Calculated properties

amorphous-phase InGaZnO₄, O atom (bonded to 2 In and 2 Zn; 3.22 Å from the defect) at an O vacancy holding one H (charge -1; as H on metal; the missing O was bonded to 3 In and 1 Ga; nearest metals In at 1.6 Å, In at 1.8 Å, In at 2.2 Å, Zn at 3.5 Å and Ga at 3.6 Å) by HSE06 on r²SCAN geometries (remark: such values missed their lab check; a learned potential made the glass; metals trap two of the electrons, and in HSE06 such forms are almost never as stable as charge +1) => C_Q(¹⁷O) -2.55 MHz